At the r2SCAN meta-GGA level, Mg2ZnF6 (P42/mnm, tetragonal) shows an E_form of -3.42 eV per atom. At the r2SCAN meta-GGA level, HfZr5N6 (C2/m, monoclinic) shows a crystal density of 8.30 g cm⁻³, an energy relative to competing phases of 27 meV/atom, an atomization energy per atom of 7.23 eV per atom and a DOS(EF) of 0.31 per eV per atom. At the r2SCAN meta-GGA level, Pt2HfO6 (Pmn21) shows an atomic volume of 11.3 Å3/atom. According to r2SCAN+D4, Zr4CN2Cl2 (P-3m1, trigonal) has an atomic volume of 15.4 Å3/atom. According to r2SCAN meta-GGA, Li2MgAg (Fm-3m) has a net magnetic moment μ of 0.00 Bohr magnetons per atom. At the r2SCAN+U level, the Tl2Ni2O7(100) surface (Imma, orthorhombic) (no spin) shows a vacuum work function of 5.17 eV. At the strained cells' levels (r2SCAN, without spin-orbit coupling) level, AgCu3O2 (R-3m, rhombohedral) (temperature: 900, bands: hse06, carriers: electrons, doping: 19) shows a deformation potential constant E1 for electrons of 4.2 eV. At the r2SCAN+rVV10 level, TlIn4S5Br (Pmn21, orthorhombic) shows a calculated bandgap energy of 1.73 eV. According to HSE06 hybrid DFT, YNbN2 (R3m) has a calculated bandgap energy of 0.46 eV. At the r2SCAN meta-GGA level, LiBiS2 (R-3m, rhombohedral) shows a high-frequency relative permittivity of 8.66, a min. optical phonon freq. (Γ point) of 55 cm-1, a highest Γ-point phonon frequency including LO–TO splitting of 332 cm-1 and a mean polar phonon frequency of 57 cm-1. According to r2SCAN+U, V2W3O14 (P21/m, monoclinic) has a crystal density of 5.85 g cm⁻³ and an energy relative to competing phases of 19 meV/atom. According to a learned potential, in random cells that it relaxed and DFT didn't, Hf3Ti2SnB8 (P-6m2, hexagonal) (pair: Hf Ti) has a MLIP ordering energy (MLIP-relaxed cells, no DFT relaxation) of 4 meV/atom. At the r2SCAN meta-GGA level, ordered Ge0.9Si0.1 (R3m, rhombohedral) shows a crystal density of 5.03 g cm⁻³, an energy relative to competing phases of 4 meV/atom and an atomization energy per atom of 3.95 eV per atom. At the r2SCAN meta-GGA level, V4C7S8 (P-3, trigonal) (remark: the magnetic order is undecided) shows a net magnetic moment μ of 0.22 Bohr magnetons per atom. According to r2SCAN meta-GGA, the TaW(151) surface (Cmmm, orthorhombic) has an E_surf of 3.37 J/m^2. According to r2SCAN meta-GGA, Hf4Co4SnSb3 (P-43m) has a net magnetic moment μ of 0.00 Bohr magnetons per atom. According to HSE06 hybrid DFT, MoB2S4 (P-3m1, trigonal) has a calculated bandgap energy of 1.66 eV. According to phonons alone in r2SCAN, at 300 K, YCuSi (P63/mmc, hexagonal) (spin-orbit: if heavy) has a resistivity due to phonon scattering at 300 K, calculated with the r2SCAN functional and any correction for spin-orbit interaction of 46.16 μΩ·cm and a r2SCAN electron mean free path at 300 K, including any spin-orbit correction of 8.4 nm. At the r2SCAN+rVV10 level, the Ag2HgCl4(110) surface (Cmmm, orthorhombic) shows an E_surf of 0.30 J/m^2. At the HSE06 hybrid DFT level, chalcopyrite CuAlS2 (I-42d) shows a net magnetic moment μ of 0.00 Bohr magnetons per atom. According to r2SCAN+rVV10, Ti2AlO (P63/mmc, hexagonal) has a bulk modulus K of 171 GPa. At the r2SCAN meta-GGA level, Sc2BeAl3 (P63/mmc) shows an atomic volume of 16.8 Å3/atom. According to r2SCAN+rVV10, the (114) surface of MgBeTe2 (I-42d) has an E_surf of 0.65 J/m^2. At the r2SCAN meta-GGA level, Rb3Zn4As4I (P4/mmm, tetragonal) shows a ρel-ph (T = 300 K, lowest-resistivity direction) of 25.42 μΩ·cm, an electrical resistivity anisotropy ratio (max/min) of 407.20, a phonon-limited resistivity at 77 K from the Ziman formula (r2SCAN) of 7.45 μΩ·cm, a temperature coefficient of the phonon-limited resistivity at 300 K in r2SCAN of 0.348 % per K, a Drude momentum relaxation time at T = 300 K calculated with r²SCAN of 12.4 fs and an unscreened plasma frequency ωp from the r²SCAN functional of 3.22 eV.